DFT results

Cs3H2F [Cmmm]
functional: SevenNet-0 (machine-learned potential)
volume: 32.0 Å³/atom

HgZn4SeTe4 [Cm], pressurized to 6 GPa
functional: PBEsol
volume: 25.4 Å³/atom

Cd3STe2 [Imm2]
functional: PBEsol
bulk modulus: 47 GPa

In3AlP3As [P3m1]
functional: PBEsol
energy of formation: -0.26 eV/atom

Ti4CrMoFe2 [P4/mmm]
functional: r²SCAN
density: 6.813 g/cm³
mean distance to the nearest neighbour: 2.594 Å
lattice constant a: 4.229 Å
lattice constant c: 6.149 Å
mean distance from the Fe site to its 8 nearest neighbours: 2.572 Å

LaLuCl2Br4 [C2]
functional: r²SCAN
hole mass (harmonic mean over directions): 1.871 m_e

WSn2S4Se2 [P-1], C2/m configuration
functional: LDA
density of states within about 0.4 eV of the Fermi level: 0.432 states/eV per atom

ZrSnPt3Se10 [P3m1]
functional: r²SCAN+D3(BJ)
computed band gap: 0.00 eV